At the transition-state theory on rev-vdW-DF2//r2SCAN+rVV10 (no better than guessing on published processes) level, the initial uptake of MoO2Cl2 after the inhibitor acetylacetone (enol) (100 Pa; a layer with a one-molecule gap in each cell wherever it stays) on clean Pt(111) surface versus an a-HfO2 surface with 6.7 OH groups per nm² (precursor supplied at 10 Pa) (remark: this method missed its lab check on sticking probabilities; first steps on ideal surfaces, not a film's selectivity; one patch of a glass that a learned potential made; the limits are for a further step that takes 1 s or no time; this approach missed its lab check on selectivity; uptake on HfO2 is rough; uptake on Pt(111) may be too low) shows a log10 uptake-rate ratio, Pt(111) over HfO2, at 250 °C (lower bound) of -2.9 and an upper limit of log10(R_Pt(111)/R_HfO2) for uptake at 250 °C of 0.9.